Calculated properties

## barium zirconium titanium sulfide (Ba$_{2}$ZrTiS$_{6}$) (P$\bar{3}$m1), -3.6% biaxial (11$\bar{2}$0) strain at constant perpendicular cell length
PET-OMat-S (machine-learned potential) results
ΔE vs. the undeformed cell: 19.65 meV per atom
mean in-plane stress σ$_{∥}$ (positive = tensile): -3.913 GPa

## Ru-Cu-Al compound RuCuAl$_{4}$ (Cmmm), -1.5% biaxial (100) strain at constant perpendicular cell length
SevenNet-l3i5 (machine-learned potential) results
ΔE vs. the undeformed cell: 5.698 meV per atom
mean in-plane stress σ$_{∥}$ (positive = tensile): -4.443 GPa

## yttrium tantalum copper silicide (YTaCu$_{2}$Si$_{4}$) (P4mm), +1.6% (110) biaxial strain
MACE-MPA-0 (machine-learned potential) results
ΔE vs. the undeformed cell: 6.557 meV per atom
mean in-plane stress σ$_{∥}$ (positive = tensile): 4.021 GPa

## BaSrFeBiO$_{6}$ (F$\bar{4}$3m), +1% strain along the [110] axis, no transverse cell relaxation
PET-OMat-S (machine-learned potential) results
remark: not the ground state
ΔE vs. the undeformed cell: 0.930 meV per atom
σ (uniaxial, tension positive): 2.043 GPa

## zirconium(IV) silicate (F$\bar{4}$3m), -1% (110) biaxial strain
LDA results
ΔE vs. the undeformed cell: 1.479 meV per atom
mean in-plane stress σ$_{∥}$ (positive = tensile): -1.021 GPa

## 6H-carborundum (P6$_{3}$mc), +2% biaxial (0001) strain at constant perpendicular cell length
GGA-PBEsol results
remark: doubtful
ΔE vs. the undeformed cell: 14.90 meV per atom

## InScN2 (P3m1), -1% uniaxial strain along [1-100]
rev-vdW-DF2 results
ΔE vs. the undeformed cell: 0.624 meV per atom
σ (uniaxial, tension positive): -1.314 GPa

## HfZrGe$_{2}$O$_{8}$ (I$\bar{4}$), +1.5% (001) biaxial strain
GGA-PBEsol results
ΔE vs. the undeformed cell: 6.436 meV per atom
mean in-plane stress σ$_{∥}$ (positive = tensile): 6.824 GPa

## GeSi2 (P-3m1), +1.2% biaxial strain in the (0001) plane
Tersoff (force field) results
ΔE vs. the undeformed cell: 3.778 meV per atom
mean in-plane stress σ$_{∥}$ (positive = tensile): 2.378 GPa

## MgZn5O6 (P3m1), -0.8% biaxial strain in the (10-10) plane
GGA-PBE results
ΔE vs. the undeformed cell: 0.975 meV per atom
mean in-plane stress σ$_{∥}$ (positive = tensile): -1.421 GPa

## magnesium cobalt nickel carbide (MgCoNi$_{2}$C) (P4/mmm), +3% [100]/[001] shear strain
SevenNet-0 (machine-learned potential) results
ΔE vs. the undeformed cell: 0.684 meV per atom
shear component of the stress tensor: 0.668 GPa

## Fe-Pt-Ni compound Fe$_{2}$PtNi (Pmmm), -1.6% (010) biaxial strain
EAM (force field) results
ΔE vs. the undeformed cell: 1.988 meV per atom
mean in-plane stress σ$_{∥}$ (positive = tensile): -1.804 GPa

## tin monocarbide (P6$_{3}$mc), uniaxial strain ε = -0.8% along [1$\bar{1}$00]
GGA-PBE results
ΔE vs. the undeformed cell: 0.765 meV per atom
σ (uniaxial, tension positive): -1.782 GPa

## WMoS4 (P-6m2), -2% biaxial strain in the (0001) plane
PBE+D3(BJ) results
ΔE vs. the undeformed cell: 13.64 meV per atom
mean in-plane stress σ$_{∥}$ (positive = tensile): -6.329 GPa

## iron gallium oxide (Fe$_{2}$GaO$_{4}$) (Imma), -1.2% (001) biaxial strain
MACE-MPA-0 (machine-learned potential) results
ΔE vs. the undeformed cell: 1.351 meV per atom
mean in-plane stress σ$_{∥}$ (positive = tensile): -1.620 GPa

## tetragonal BaTiO3 (P4mm), -1.2% uniaxial strain along [110]
GGA-PBEsol results
ΔE vs. the undeformed cell: 1.643 meV per atom
σ (uniaxial, tension positive): -3.304 GPa